LC-ωPBE-D3(BJ)/SMD//B3LYP-D4 run on Ge-Ge cleavage by F⁻(aq) in SiGe modeled as the GeH(SiH3)2-GeH3 cluster, 3 additional explicit water molecules, 1 M etchant, direct pathway without adduct formation (remark: this method missed its lab check) finished: G(reactant complex) − G(separated reactants) at 25 °C = 36.5 kJ/mol, Gibbs energy of the first transition state relative to the separated reactants (Ge-F forms, Ge-O forms and Ge-Ge breaks, 25 °C) = 171.7 kJ/mol, intermediate free energy referenced to the free reactants (bond broken, entering group bonded to the centre, 25 °C) = 167.3 kJ/mol, G(TS2) − G(separated reactants) for H transfer at 25 °C = 178.9 kJ/mol, Gibbs free energy of the product complex relative to the separated reactants at 25 °C = 81.2 kJ/mol
LC-ωPBE-D3(BJ)/SMD//B3LYP-D4 run on F⁻-induced Ge–H bond scission in the SiGe model cluster Ge(SiH3)3–H in water, 3 additional explicit water molecules, 1 M etchant, direct pathway without adduct formation (remark: this method missed its lab check) finished: G(reactant complex) − G(separated reactants) at 25 °C = 37.4 kJ/mol, Gibbs energy of the first transition state relative to the separated reactants (Ge-F forms, Ge-O forms and Ge-H breaks, 25 °C) = 192.7 kJ/mol, intermediate free energy referenced to the free reactants (bond broken, entering group bonded to the centre, 25 °C) = 194.5 kJ/mol, G(TS2) − G(separated reactants) for H transfer at 25 °C = 195.7 kJ/mol, Gibbs free energy of the product complex relative to the separated reactants at 25 °C = 68.0 kJ/mol
ωB97M-V/C-PCM//B3LYP-D4 run on aqueous Si-Si cleavage reaction between HF and the SiHF2-SiH3 cluster model of silicon, 3 added explicit waters, c(etchant) = 1 mol/L, along the associative path (remark: this method missed its lab check) finished: G(reactant complex) − G(separated reactants) at 25 °C = 21.3 kJ/mol, free energy of TS1 with respect to the isolated reactants at 25 °C (Si–F formation with 2 H transfers) = 34.9 kJ/mol, ΔG of the adduct intermediate with respect to the separate reactants at 25 °C = 24.5 kJ/mol, ΔG‡ measured from the separated reactants at 25 °C (TS2: Si–Si scission and H transfer) = 88.5 kJ/mol, Gibbs free energy of the product complex relative to the separated reactants at 25 °C = -88.9 kJ/mol
PBE0-D3(BJ)/SMD//B3LYP-D4 run on aqueous cleavage of the Si-O bond of Si(CH3)3-OSi(CH3)2(OSi(CH3)3) by acid hydrolysis with H3O⁺, 3 additional explicit water molecules, 1 M etchant, direct pathway without adduct formation (remark: this method missed its lab check; probably too high, as the hydronium must stay beside the bond) finished: G(reactant complex) − G(separated reactants) at 25 °C = 18.4 kJ/mol, Gibbs energy of the transition state relative to the separated reactants (Si-O forms and Si-O breaks, 25 °C) = 92.1 kJ/mol, Gibbs free energy of the product complex relative to the separated reactants at 25 °C = 29.7 kJ/mol
LC-ωPBE-D3(BJ)/SMD//B3LYP-D4 run on NH3-assisted hydrolysis of the In–As bond in the InAs cluster model In(OH)2(H2O)-AsH2 in aqueous solution, microsolvated by 3 extra waters, 1 mol/L etchant, metal binds the entering ligand first (remark: this method missed its lab check; includes the metal's uptake of water; the metal may hold too few waters) finished: G(reactant complex) − G(separated reactants) at 25 °C = -11.6 kJ/mol, ΔG‡(TS1) vs. separated reactants (In–N formation, 25 °C) = 8.9 kJ/mol, Gibbs free energy of the first intermediate (bond intact, new non-water ligand on the metal) relative to the separated reactants at 25 °C = -24.1 kJ/mol, ΔG(separated reactants → TS2) at 25 °C with 3 H transfers in TS2 = 70.0 kJ/mol, G_rel of intermediate 2 after coordination of a new non-water ligand to the metal and before bond cleavage (25 °C, reference: separated reactants) = 15.2 kJ/mol, TS3 free energy vs. free reactants (In-N bond rupture, 25 °C) = 50.5 kJ/mol
ωB97M-V/C-PCM//B3LYP-D4 run on Hf-O bond breaking by OH⁻(aq) in HfO2 modeled as a Hf(OH)3-OHf(OH)3 cluster, extra explicit H2O: 3, etchant: 1 mol/L, reaction type: hydrolysis (remark: this method missed its lab check; includes the metal's uptake of water; the metal may hold too few waters; forms with a further bridge, which can be much lower, were left out) finished: G(reactant complex) − G(separated reactants) at 25 °C = -208.7 kJ/mol, free energy barrier to Hf–O bond breaking measured from the isolated reactants at 25 °C = -148.6 kJ/mol, Gibbs free energy of the product complex relative to the separated reactants at 25 °C = -148.0 kJ/mol
PBE0-D3(BJ)/SMD//B3LYP-D4 run on oxidation of the Ge–Ge bond in the germanium cluster model GeH(GeH3)F–GeH3 by HO2⁻ in aqueous solution, 3 extra explicit H2O, [etchant] = 1 M, multistep oxidation pathway (remark: this method missed its lab check) finished: G(reactant complex) − G(separated reactants) at 25 °C = 21.8 kJ/mol, ΔG of the adduct intermediate with respect to the separate reactants at 25 °C = -5.7 kJ/mol, Gibbs free energy change from the free reactants to the second transition state (Ge–O bond forms as the Ge–Ge and O–O bonds break) at 25 °C = 63.4 kJ/mol, Gibbs free energy of the product complex relative to the separated reactants at 25 °C = -355.6 kJ/mol
r2SCAN-D4/SMD//B3LYP-D4 run on aqueous-phase reaction of OH⁻ with SiH2(OH)-SiH(SiH3)2 (Si cluster model) that breaks the Si-Si bond, 3 additional explicit water molecules, 1 M etchant, direct pathway without adduct formation (remark: this method missed its lab check) finished: G(reactant complex) − G(separated reactants) at 25 °C = -20.2 kJ/mol, Gibbs energy of activation Δ‡G at 25 °C for step 1 (silicon–oxygen bond formation, silicon–silicon bond cleavage and hydrogen transfer) referenced to the separated reactants = 47.2 kJ/mol, intermediate free energy referenced to the free reactants (bond broken, entering group bonded to the centre, 25 °C) = -31.8 kJ/mol, G(TS2) − G(separated reactants) for H transfer at 25 °C = -31.8 kJ/mol, Gibbs free energy of the product complex relative to the separated reactants at 25 °C = -92.7 kJ/mol
LC-ωPBE-D3(BJ)/SMD//B3LYP-D4 run on cleavage of the Si–C bond in Si(OSiH3)(OH)2-CH3, a molecular model of low-k organosilicate glass, by aqueous HF, 3 added explicit waters, c(etchant) = 1 mol/L, along the associative path (remark: this method missed its lab check) finished: G(reactant complex) − G(separated reactants) at 25 °C = 18.9 kJ/mol, free energy of TS1 with respect to the isolated reactants at 25 °C (Si–F formation with 4 H transfers) = 113.2 kJ/mol, ΔG of the adduct intermediate with respect to the separate reactants at 25 °C = 47.6 kJ/mol, G_rel of TS2 (Si–C scission + 3 H transfers, 25 °C, zero at isolated reactants) = 164.0 kJ/mol, Gibbs free energy of the product complex relative to the separated reactants at 25 °C = -89.4 kJ/mol
ωB97M-V/SMD//B3LYP-D4 run on aqueous oxidation of the Si-Si bond of SiH(OSiH3)2-SiH3 (a cluster model of silicon's native oxide) by HO2⁻, 3 extra explicit H2O, [etchant] = 1 M, multistep oxidation pathway (remark: this method missed its lab check) finished: G(reactant complex) − G(separated reactants) at 25 °C = 28.6 kJ/mol, ΔG of the adduct intermediate with respect to the separate reactants at 25 °C = -10.8 kJ/mol, Gibbs free energy change from the free reactants to the second transition state (Si–O bond forms as the Si–Si and O–O bonds break) at 25 °C = 23.8 kJ/mol, Gibbs free energy of the product complex relative to the separated reactants at 25 °C = -557.9 kJ/mol
r2SCAN-D4/SMD//B3LYP-D4 run on aqueous cleavage of the Si-H bond of Si(SiH3)(CH3)(OH)-H (a cluster model of silicon with carbon) by water, associative pathway in pure water, 3 extra explicit H2O (remark: this method missed its lab check) finished: G(reactant complex) − G(separated reactants) at 25 °C = 9.8 kJ/mol, ΔG of the adduct intermediate with respect to the separate reactants at 25 °C = 97.7 kJ/mol, free-energy change at 25 °C on going from the separated reactants to the second transition state (in which Si–H breaks and 2 H transfers occur) = 99.0 kJ/mol, Gibbs free energy of the product complex relative to the separated reactants at 25 °C = -75.4 kJ/mol
ωB97M-V/C-PCM//B3LYP-D4 run on the aqueous oxidation of the Si-Ge bond of SiH(GeH3)(SiH3)-GeH3 (a cluster model of SiGe) by HO2⁻, 3 further explicit waters, etchant at 1 mol/L, multistep oxidation (remark: this method missed its lab check) finished: G(reactant complex) − G(separated reactants) at 25 °C = 30.7 kJ/mol, ΔG‡(TS1) vs. separated reactants (Si–O formation, 25 °C) = 27.9 kJ/mol, ΔG of the adduct intermediate with respect to the separate reactants at 25 °C = 6.2 kJ/mol, Gibbs free energy of TS2 (Ge–O bond formation, Si–Ge and O–O bond cleavage) relative to the separated reactants at 25 °C = 44.7 kJ/mol, Gibbs free energy of the product complex relative to the separated reactants at 25 °C = -405.9 kJ/mol
LC-ωPBE-D3(BJ)/SMD//B3LYP-D4 run on HCl-mediated W–O bond scission in the WO3 model cluster WO2(OH)-OWO2OH in water, explicit solvation by 3 extra waters, 1 molar etchant in preassociated form, bond from metal to entering group formed first (remark: this method missed its lab check; includes the metal's uptake of water; the metal may hold too few waters; forms with a further bridge, which can be much lower, were left out) finished: G(reactant complex) − G(separated reactants) at 25 °C = -23.7 kJ/mol, ΔG‡(TS1) vs. separated reactants (W–Cl formation, 25 °C) = -19.0 kJ/mol, Gibbs free energy of the first intermediate (bond intact, new non-water ligand on the metal) relative to the separated reactants at 25 °C = -37.2 kJ/mol, G(TS2) − G(separated reactants) for H transfer at 25 °C = 1.1 kJ/mol, G_rel of intermediate 2 after coordination of a new non-water ligand to the metal and before bond cleavage (25 °C, reference: separated reactants) = -13.7 kJ/mol, Gibbs free energy of the product complex relative to the separated reactants at 25 °C = 16.8 kJ/mol
PBE0-D3(BJ)/SMD//B3LYP-D4 run on hydrolytic splitting of the silicon–oxygen bond of Si(OH)F2-OH with water as solvent, associative pathway in pure water, 3 extra explicit H2O (remark: this method missed its lab check) finished: G(reactant complex) − G(separated reactants) at 25 °C = -0.2 kJ/mol, ΔG‡(TS1) vs. separated reactants (Si–O formation, 25 °C) = 29.6 kJ/mol, ΔG of the adduct intermediate with respect to the separate reactants at 25 °C = 17.4 kJ/mol, ΔG(TS2, Si–O cleavage + 2 H transfers) vs. separated reactants at 25 °C = 66.4 kJ/mol, Gibbs free energy of the product complex relative to the separated reactants at 25 °C = 0.2 kJ/mol
LC-ωPBE-D3(BJ)/SMD//B3LYP-D4 run on wet-etch step in which aqueous F⁻ breaks the Sn-O bond of the SnO2 cluster model Sn(OH)3-OSn(OH)3, microsolvated by 6 extra waters, 1 mol/L etchant, metal binds the entering ligand first (remark: this method missed its lab check; includes the metal's uptake of water; the metal may hold too few waters; forms with a further bridge, which can be much lower, were left out) finished: G(reactant complex) − G(separated reactants) at 25 °C = -112.5 kJ/mol, G(TS1) − G(separated reactants) for Sn–F bond formation with H transfer at 25 °C = -69.3 kJ/mol, Gibbs free energy of the first intermediate (bond intact, new non-water ligand on the metal) relative to the separated reactants at 25 °C = -134.4 kJ/mol, G(TS2) − G(separated reactants) for H transfer at 25 °C = -64.3 kJ/mol, G_rel of intermediate 2 after coordination of a new non-water ligand to the metal and before bond cleavage (25 °C, reference: separated reactants) = -69.0 kJ/mol, Gibbs free energy of the product complex relative to the separated reactants at 25 °C = -95.1 kJ/mol
PBE0-D3(BJ)/SMD//B3LYP-D4 run on aqueous cleavage of the Ge-Ge bond of Ge(GeH3)(OH)2-GeH3 (a cluster model of germanium) by HF with H3O⁺, 3 more waters included explicitly, 1 mol dm⁻³ etchant with its components already associated, proceeds associatively (remark: this method missed its lab check) finished: G(reactant complex) − G(separated reactants) at 25 °C = -1.7 kJ/mol, free energy of TS1 with respect to the isolated reactants at 25 °C (Ge–F formation with 2 H transfers) = 34.4 kJ/mol, ΔG for forming the first intermediate, an adduct, from the separate reactants at 25 °C = 10.5 kJ/mol, ΔG(TS2) vs. separated reactants (Ge–Ge cleavage, 2 H transfers, 25 °C) = 142.6 kJ/mol, free energy of intermediate 2, with the bond cleaved and a new group on the centre, relative to the isolated reactants at 25 °C = 137.4 kJ/mol, Gibbs free energy of the product complex relative to the separated reactants at 25 °C = 1.5 kJ/mol